Simulation summary

HfFe2Pd9 (P-3m1)
functional: GGA-PBEsol
remark: not the ground state
mixing energy relative to FePd3 and HfPd3 in the Pm-3m structure: 16.30 meV per atom
VRH Poisson's ratio: 0.326
longitudinal sound velocity vl (polycrystalline): 5.049 km s⁻¹
transverse acoustic velocity vT in polycrystalline form: 2.563 km s⁻¹
Debye temperature ΘD from the average sound velocity: 350.2 K